First-principles data

Q: What does HSE06 give for substitutional bismuth on the zirconium site (BiZr) (site 2 of 2) in Zr3SiO8 [Cmmm, No. 65] (1 in 6) (remark: doubtful)?
A: The net spin magnetization integrated over the cell is 0.000 Bohr magnetons and the largest atomic spin magnetic moment is 0.000 Bohr magnetons.

Q: What does PW91 give for ZrV2CN2 [P3m1, No. 156]?
A: The calculated electronic band gap is 0.00 eV.